Calculated properties

HSE06 run on trigonal Al₃GaN₃Sb (P3m1) (remark: doubtful: it includes the strain energy of another functional's geometry) finished: enthalpy of formation = -0.97 eV atom⁻¹